DFT results

r2SCAN meta-GGA run on Mg2HfZrTi2O10 (space group Cm, monoclinic) finished: mean bond length at the Zr site for 6-fold coordination = 2.089 Å, mean bond length at the Hf site for 6-fold coordination = 2.066 Å